Calculated properties

crystal & space group & theory & avg. distance from Cd to its 8 NNs [angstrom] \\
\hline
CdZnLa₃ & Cmcm & r2SCAN & 3.316 \\
Cd₃ZnAu₄La₂ & C222 & r2SCAN & 2.901 \\